DFT results

At the DFT-r2SCAN level, the (10-12) surface plane of InLaSr (P6_3/mmc) shows a surface energy γ of 0.72 J/m^2.